{"compound": "monoclinic hafnia", "system": "P_Hf defect, defect charge of +1", "method": "r2SCAN meta-GGA", "remark": "such values missed their lab check, which had only other elements; the frozen core may make Hf's shifts 10 to 20% too large", "initial-state chemical shift of the hafnium 4f binding energy for one atom 3.0 Å from the centre of the defect, referenced to the perfect lattice [eV]": 0.61, "initial-state ΔBE(Hf 4f) w.r.t. perfect crystal (one atom at r = 3.5 Å from defect center, 3rd highest value of 3 site types at this r) [eV]": 0.13, "initial-state Hf 4f core-level binding energy shift relative to the pristine crystal for an atom 3.5 Å from the defect center (2nd highest value among 3 inequivalent site types at that distance) [eV]": 0.39, "initial-state Hf 4f BE shift vs. pristine bulk (one atom at 3.5 Å from the defect center, highest-valued of 3 distinct environments there) [eV]": 0.48, "initial-state chemical shift of the hafnium 4f binding energy for one atom 4.0 Å from the centre of the defect, referenced to the perfect lattice [eV]": 0.18}
{"compound": "HfZrO4", "space_group": "Pc", "system": "Al on Zr's site next to a vacancy of O, polar orthorhombic phase, Hf and Zr in alternate (001) planes, charge +1, on the O site with 2 Zr at 2.04 to 2.16 Å and 1 Hf at 2.13 Å", "method": "r2SCAN meta-GGA", "remark": "such values missed their lab check, which had only other elements; the frozen core may make Hf's shifts 10 to 20% too large", "initial-state chemical shift of the hafnium 4f binding energy for one atom 3.2 Å from the centre of the defect, referenced to the perfect lattice [eV]": 0.24, "initial-state chemical shift of the hafnium 4f binding energy for one atom 3.9 Å from the centre of the defect, referenced to the perfect lattice [eV]": 0.02, "initial-state chemical shift of the hafnium 4f binding energy for one atom 5.6 Å from the centre of the defect, referenced to the perfect lattice [eV]": 0.37}